Within DD-PBE0 + transition-state theory with r²SCAN prefactors, H_i defect in amorphous In-Zn oxide, cation ratio In:Zn = 2:1 (168-atom sample no. 3) (remark: a learned potential made the glass; the activation energy is too high, to judge by measurements) is found to have a log10 of the frequency factor D0 for diffusion in cm²/s, charge +1, 100–400 °C of -1.7.